First-principles data

## FeZrTaO6 [P42nm]
spin-polarised G0W0 from r²SCAN (with PBEsol+U's spin-orbit coupling added) results
CBM spin splitting (G0W0+SOC, r²SCAN starting point): 0.00 eV
Eg (r²SCAN+G₀W₀+SOC): 3.41 eV
r2SCAN+G0W0+SOC separation between the conduction band edge and the lowest unoccupied d state: 0.00 eV